1. gaseous BeF2⁺, doublet, cation of: beryllium difluoride: ωB97X-D3(BJ) distance from central Be to ligand F 1.436 Å, F–Be–F valence angle 96 °